Crystal & Symmetry & Case & Theory & Remark & Result \\
\hline
Sc-doped polar orthorhombic ZrO2 (Pca2₁) with Sc on 6.25% of cation sites and charge-compensating vacancies on 1.56% of O sites & - & clamped to the polar phase's (111) plane at -3% biaxial strain, in its own lowest orientation, one quasi-random Zr30Sc2O63 cell & DFT-PBEsol & not checked against measurements & energy relative to the polar orthorhombic Pca2_1 film -1.4 meV per formula unit \\
InGaZnO4 (amorphous) & - & O atom (bonded to 2 In, 1 Ga and 1 Zn; 3.25 Å from the defect) at interstitial H (charge +1; as a hydroxyl; nearest metals Ga at 2.5 Å, Zn at 2.5 Å, Zn at 2.7 Å, Ga at 2.7 Å and Ga at 2.8 Å) & DFT-r2SCAN & not checked against measurements; a learned potential made the glass; includes a lasting rearrangement of the glass; without the cell's charged background, about 0.2 eV higher per unit of positive charge; with the core hole its sign may differ & O 1s binding energy shift in the initial-state approximation, relative to the O mean in the pristine film 0.18 eV; initial-state contribution to the O 1s binding energy shift, referenced to the same atom with no defect present -0.19 eV \\
gas-phase electron-impact dissociative ionization Mo(CO)4(PH3) + e⁻ → PH3⁺ + Mo(CO)4 + 2e⁻ & - & - & PBE0-D3(BJ)//ωB97X-D3(BJ) & not checked against measurements & Eth (thermochemical, 0 K) 11.12 eV \\
free pair of neutral sodium and technetium atoms & - & lowest electronic state found, head-on collision, by centre-of-mass energy & scalar-relativistic Hartree-Fock & not checked against measurements & classical turning point at 3 eV 2.005 Å; classical turning point at 10 eV 1.592 Å; classical turning point at 30 eV 1.280 Å; classical turning point at 100 eV 0.966 Å; classical turning point at 300 eV 0.704 Å; classical turning point at 1000 eV 0.4914 Å \\
a-TiO2 slab with 4.1 surface OH per nm² & - & bis(ethylcyclopentadienyl)ruthenium adsorbed on a full inhibitor layer of bis(dimethylamino)dimethylsilane (bound by SiMe2(NMe2)2 + H* → SiC4H12N* + C2H7N; 2.0 per nm²), less one molecule per cell,, 1.46 nm² cell, gas at 10 Pa & transition-state theory on r2SCAN+rVV10 & not checked against measurements; one patch of a glass that a learned potential made; with estimated vibrations & log10 of the equilibrium fractional coverage by the intact molecule at 250 °C, ignoring reactions -5.5 \\
amorphous indium gallium zinc oxide with an atomic ratio of In:Ga:Zn = 1:1:2 & - & O atom (bonded to 1 In, 1 Ga and 1 Zn; 3.62 Å from the defect) at interstitial H (charge -1; as a hydroxyl; nearest metals Ga at 2.4 Å, In at 2.6 Å, Zn at 2.9 Å, Ga at 3.1 Å and Ga at 3.3 Å) & HSE06 on r2SCAN geometries & such values missed their lab check; a learned potential made the glass; metals trap two of the electrons, and in HSE06 such forms are almost never as stable as charge +1; includes a lasting rearrangement of the glass & nuclear quadrupole coupling constant C_Q of ¹⁷O 4.41 MHz \\
clean Cu(111) & - & pentakis(dimethylamido)tantalum adsorbed, 0.88 nm² cell & r2SCAN+rVV10 & crowded by its periodic images & adsorption energy for molecular (undissociated) adsorption, negative if favourable -1.32 eV \\
gas-phase dissociation GeH(NMe2)⁻ → Ge(NMe2) + H⁻ & - & - & ωB97M-V//ωB97X-D3(BJ) & not checked against measurements & fragmentation energy at 0 K 2.40 eV \\
LaCl3(10-10) & - & top La atom (originally bonded to 8 Cl) carrying 1 py (py = pyridine), 1.96 nm² cell & r2SCAN+rVV10 & - & q_Bader(La) 2.15 e; sum of the Bader charges of the ligands 0.08 e; displacement of the La atom toward the vacuum 0.20 Å; length of the shortest bond between La and a surface atom 2.94 Å; number of surface atoms still bonded to the La atom 8 \\
amorphous Si3N4 with 4.3×10¹⁴ cm⁻² NH2 and 4.3×10¹⁴ cm⁻² NH & - & tetrakis(dimethylamido)hafnium adsorbed on a full inhibitor layer of butylamine (bound by BuNH2 → C4H11N*; 1.7 per nm²), 1.16 nm² cell & ωB97M-V//r2SCAN+rVV10 & not checked against measurements; one patch of a glass that a learned potential made; the reference layer relaxed to a lower form; the slab has a lower form & adsorption energy for molecular (undissociated) adsorption, negative if favourable -1.45 eV \\
the aqueous cleavage of the Si-N bond of Si(NH2)2F-N(SiH3)2 (a cluster model of silicon nitride) by water (helped by H3PO4) & - & 3 further explicit waters, etchant at 1 mol/L, associative path & PBE0-D3(BJ)/SMD//B3LYP-D4 & this method missed its lab check; ωB97M-V's Si-N barriers are far below those from measured etch rates & Gibbs free energy of activation ΔG‡ at 25 °C for the greatest climb from the reactants or any previously reached minimum 24.6 kJ mol⁻¹; decadic logarithm of the Eyring–Polanyi rate per bond in s⁻¹ at 25 °C with etchant at 1 mol dm⁻³ 8.5 \\
single Ti atom adsorbed on Ir(111) & - & unreacted with the surface & RPBE & the same calculation in r2SCAN+rVV10 missed its lab check & binding energy relative to the free atom (positive = bound) 6.09 eV \\
free pair of neutral zinc and cadmium atoms & - & lowest electronic state found, relative to the separate atoms & scalar-relativistic ωB97M-V & not checked against measurements & interaction potential at an internuclear distance of 0.35 Å 6008.3 eV; interaction potential at an internuclear distance of 0.4 Å 4191.9 eV; interaction potential at an internuclear distance of 0.45 Å 3026.4 eV; interaction potential at an internuclear distance of 0.5 Å 2163.7 eV; interaction potential at an internuclear distance of 0.6 Å 1146.4 eV; interaction potential at an internuclear distance of 0.7 Å 661.6 eV \\
Rb3Cu8Se6 & C2/m & r2SCAN structure, axes b < c < a & HSE06 + Boltzmann transport with a constant mean free path & the same calculation in r2SCAN missed its lab check; so anisotropic that a polycrystal's value can lie far from the mean; numerically unsure, as it hardly conducts in one direction & effective carrier density derived from the magnitude of the averaged Hall coefficient at 295 K 0.939 ×10²² cm⁻³ \\
bare Si(100), with buckled dimers (p(2×2)) & - & O atom (in ClMoO2; bonded to Mo) of the adsorbed product of the step MoO2Cl2 → MoO2Cl* + Cl*, coverage 0.85 per nm² & r2SCAN ΔSCF on r2SCAN+rVV10 geometries & not checked against measurements; the product may have lower forms & initial-state component of the O 1s binding energy shift with respect to O bound to Mo in gaseous MoO2Cl2 -0.25 eV \\
fcc Cu(111) capped by fcc Ir(111) & - & listed from the bottom up, matched at 13:12 surface cells, strained by up to 1.7%, each crystal's close-packed rows turned from the last one's by 16° & DFT-PBEsol & the same calculation in r2SCAN missed its lab check; an idealized interface & work of adhesion between bottom Cu and top Ir 3.57 J m⁻² \\
gaseous IrHCl2 & - & name: dichlorohydridoiridium & ωB97M-V//ωB97X-D3(BJ) & - & Ir 5d AO contribution to the ionized MO (vertical ionization) 76 %; Ir 6s AO contribution to the ionized MO (vertical ionization) 19 %; RMS radius of the vertically ionized orbital 1.2 Å \\
aqueous half-reaction [TiCl2(H2O)4]²⁺ + e⁻ ⇌ [TiCl2(H2O)4]⁺ & - & - & LC-ωPBE-D3(BJ)/SMD//B3LYP-D4 with no outer waters and a literature proton hydration energy & the same calculation in ωB97M-V/SMD missed its lab check; the method's mean absolute error on like measurements is 0.44 V & E⁰ vs. standard hydrogen electrode 1.65 V \\
GaN(10-10), with one NH2 on each top Ga and one H on each top N & - & reaction N-H* + MoO2Cl2 → N-MoO2Cl* + HCl (first ligand exchange), 0.99 nm² cell & transition-state theory on rev-vdW-DF2//r2SCAN+rVV10 & r2SCAN+rVV10 missed its lab check on barriers; a higher saddle may lie on the way; the products lie above the transition state & log10 of the surface reaction rate constant in s⁻¹, starting from the adsorbed state, at 100 °C 5.3; log10 of the surface reaction rate constant in s⁻¹, starting from the adsorbed state, at 200 °C 6.8; log10 of the surface reaction rate constant in s⁻¹, starting from the adsorbed state, at 300 °C 7.7; log10 of the surface reaction rate constant in s⁻¹, starting from the adsorbed state, at 400 °C 8.4 \\
ScAl7N8 & Cm & Mo on Sc's site, an ordered alloy, with the pure elements as reservoirs & rev-vdW-DF2 with HSE06 band edges & not checked against measurements & formation energy for EF in the middle of the band gap 4.37 eV; energetically most favorable charge state, Fermi level halfway between VBM and CBM 1 e \\
isolated slab with 6 metal-atom layers built from bulk ferroelectric Pca21 Hf0.5Zr0.5O2 in the (010) orientation & - & polar axis c, Hf and Zr in alternate planes, with 1 × (O added as a peroxide) on each face per 27 Å² cell & PBEsol on r2SCAN+rVV10 geometries & not checked against measurements & surface formation energy (mean of both faces, relative to the crystal and free O2 at 0 K) 1.86 J m⁻²; formation energy relative to monoclinic P21/c bulk and gas-phase O2 at 0 K 569.6 meV per cation; polymorph energy of the bulk from which the slab was cut, measured from the monoclinic (P21/c) bulk 55.2 meV per cation; adsorption energy per O atom as peroxide, relative to the bare film and O2 (negative if favorable) 0.094 eV; absolute vacuum-level difference between the two surfaces 0.09 eV \\
antipolar Pbca-Hf0.5Zr0.5O2 with 18.8% of the host cations replaced by germanium & - & stress-free, one quasi-random Hf13Zr13Ge6O64 cell & DFT-r2SCAN & not checked against measurements & minimum pseudocubic lattice parameter 5.006 Å; bpc (apc ≤ bpc ≤ cpc) 5.066 Å; max(apc, bpc, cpc) 5.171 Å \\
hydrogen transfer from adsorbed CNH to the Si-terminated TiSi(210) surface (b < c < a setting) to form adsorbed CN & - & - & rev-vdW-DF2 & - & TS N···H distance (bond cleavage) 1.44 Å; magnitude of the imaginary frequency at the transition state in the rigid-slab approximation 1188 cm-1; Q_ads^TS (Bader, net) -1.16 e; ΔZPE‡ (forward) -0.21 eV \\
amorphous indium zinc oxide with an atomic In:Zn ratio of 1:5 & - & Zn atom (with a share of the trapped electrons; neighbours O at 1.96 and 1.96 Å; nearest metal Zn at 2.47 Å; 1.36 Å from the defect) at an O vacancy (charge 0; the missing O was bonded to 4 Zn; nearest metals Zn at 1.4 Å, Zn at 1.7 Å, Zn at 2.1 Å, Zn at 2.5 Å and Zn at 3.6 Å) & DFT-r2SCAN & not checked against measurements; a learned potential made the glass; with the core hole its sign may differ & Zn 1s binding energy shift in the initial-state approximation, relative to the Zn mean in the pristine film 1.42 eV; initial-state contribution to the Zn 1s binding energy shift, referenced to the same atom with no defect present 1.27 eV \\
a-HfO2 between two TiN(001) contacts (5.2 extra O/nm²) & - & N atom (bonded to 5 Ti at 2.06 to 2.10 Å; 3.0 Å from the defect's centre; 4.3 Å into the electrode from the electrode's outer plane) at an N vacancy (4.3 Å into the electrode from the electrode's outer plane) in a stack & LAK ΔSCF on r2SCAN geometries & atoms' shifts narrowly missed their lab check; one small model of the interface; the stack has a lower, rebuilt form; includes a wider rearrangement of the stack & ΔEB(N 1s) relative to the same atom in the defect-free system -0.69 eV \\
amorphous SiO2 surface with OH at an areal density of 4.1 nm⁻² & - & N atom (in a molecule with no bond to the surface; bonded to 2 C and Si; accepting an H bond from O) of intact adsorbed SiH3(NiPr2), coverage 0.69 per nm² & PBEsol ΔSCF on r2SCAN+rVV10 geometries & its lab check passed, but had no case like this; one small patch, and a learned potential made the glass; the surface is metastable, as it has a lower form; at best metastable, as a reacted form is lower & N 1s XPS peak position on a binding-energy scale zeroed at the adsorbate-free surface's vacuum level and calibrated with one measured line 404.50 eV \\
clean W(110) vs. methylated amorphous SiO2 as a proxy for SiOCH, with Si-CH3 and OH densities of 2.8 and 1.4 nm⁻² & - & initial uptake of bis(ethylcyclopentadienyl)ruthenium after the inhibitor acetylacetone (enol) (100 Pa; a full layer wherever it stays), precursor at 10 Pa & transition-state theory on r2SCAN+rVV10 (no better than guessing on published processes) & this method missed its lab check on sticking probabilities; first steps on ideal surfaces, not a film's selectivity; one patch of a glass that a learned potential made; the limits are for a further step that takes 1 s or no time; the slab may have a lower form; this approach missed its lab check on selectivity; uptake on SiOCH may be too high; uptake on W(110) may be too high & lower bound on the base-10 logarithm of the uptake rate on W(110) relative to SiOCH at 150 °C 1.6; upper limit of log10 of the uptake rate on W(110) over that on SiOCH at 150 °C 5.6 \\
5-layer stack of WS2 in AbA BcB CaC AcA CbC stacking & - & sites lettered from the bottom, anions in capitals & r2SCAN+rVV10 & not checked against measurements & V_5 − V_4 (mean electrostatic potential at each layer's atoms, layers numbered from the bottom) -60.3 mV; net electron transfer from layer 4 to the overlying layer 5 1.70 ×10¹² cm⁻² \\
isolated ZnO(10-10) slab of 4 cation planes built from the P6_3mc wurtzite phase & - & bare & PBEsol on r2SCAN+rVV10 geometries & not checked against measurements & surface formation energy (mean of both faces) 1.00 J m⁻²; energy difference ΔE relative to the bulk P63mc wurtzite polymorph 261.6 meV per cation; absolute vacuum-level difference between the two surfaces 0.01 eV \\
interstitial O in amorphous In2O3 & - & at a site where it rests at charge 0 as a peroxide ion, with O bonded to In at 2.12 Å, In at 2.20 Å, and O bonded to In at 2.17 Å, In at 2.21 Å, Fermi level at the conduction band minimum, against ½O2 & DFT-HSE06 & a learned potential made the glass; not checked against measurements, and a related check on crystals missed; a single hole may be bound too weakly; one site in one model & defect formation energy, q = -1 1.16 eV \\
gaseous NI & - & name: nitrogen monoiodide & binary-encounter-Bethe (BEB) theory on Hartree-Fock orbitals with an ωB97M-V threshold & not checked against measurements; its ionization threshold is unsure & peak electron-impact TICS 6.44 Å²; electron energy at the peak of the ionisation cross section 63 eV \\
gaseous Ge(OH)(OiPr) & - & name: hydroxo(isopropoxo)germanium & ωB97M-V//ωB97X-D3(BJ) & - & O 2p AO contribution to the ionized MO (vertical ionization) 44 %; Ge 4s AO contribution to the ionized MO (vertical ionization) 23 %; Ge 4p AO contribution to the ionized MO (vertical ionization) 19 %; H 1s AO contribution to the ionized MO (vertical ionization) 8 %; RMS radius of the vertically ionized orbital 1.8 Å \\